Crystal; Space group; Method; Magnetic moment per atom [μB per atom]
CaBC; P-6m2, #187; PBEsol; 0.00
Cs7CdBC57; Pm, #6; r2SCAN; 0.00
HfBeB; P63/mmc, #194; r2SCAN; 0.00
TcOsAl2; P4/nmm; r2SCAN; 0.00
Ba2Hg2Zn; Immm, #71; r2SCAN+rVV10; 0.00
AgBiSnS3; Pmn21; r2SCAN; 0.00
RaPb2P2; R-3m, #166; r2SCAN; 0.00
zirconium nitride fluoride; R-3m, #166; r2SCAN+D4; 0.00
bismuth sulfoiodide; P4/nmm, #129; r2SCAN+rVV10; 0.00
zirconium diiodide; P63/mmc, #194; r2SCAN+rVV10; 0.00
GeIrSe; P21/c, #14; r2SCAN+rVV10; 0.00
MgRhGe; Pnma; r2SCAN; 0.00